Calculated properties

| Compound | System | Method | Remark | C_Q(¹⁷O) [MHz] |
|---|---|---|---|---|
| a-InGaZnO4 obtained at a quenching rate of 270 K ps⁻¹ | O atom (bonded to 1 Ga and 2 Zn; 2.48 Å from the defect) at interstitial H (charge +1; as a hydroxyl; nearest metals Ga at 2.4 Å, In at 2.6 Å, In at 2.8 Å, Zn at 2.9 Å and Ga at 3.1 Å) | LAK on r²SCAN geometries | such values missed their lab check; a learned potential made the glass | 4.28 |